DFT results

1. KScV3O5 [Pm]: HSE06 heat of formation -2.6 eV per atom